First-principles data

rev-vdW-DF2 gives the band of the C-C stretch of CH3 bonded to C (mixed with the rock of CH3 bonded to C; the higher in wavenumber of 2 such; one mode per cell) at the reacting site after the step Si-H* + Hf(NEtMe)4 → Si-NEtMe* + HfH(NEtMe)3 on Si(100)-(2×1), with one H on each dimer atom (1.2 nm² cell) (remark: the product may have lower forms) a mean bond distance of the stretching bonds of 1.526 Å.